First-principles data

When Cs2NaUCl6 (Fm-3m) is calculated with PBEsol, the V/N is 31.9 Å^3/atom.
We ran PBEsol on V4Ru4Ir5 (I4/m) and found that its V/N is 13.5 Å^3/atom.
When Fe4Pt2Pd3 (C2/m, No. 12) is calculated with PBEsol, the V/N is 13.5 Å^3/atom.
When Sr2SbBr (R-3m, No. 166) is calculated with HSE06, the V/N is 37.3 Å^3/atom.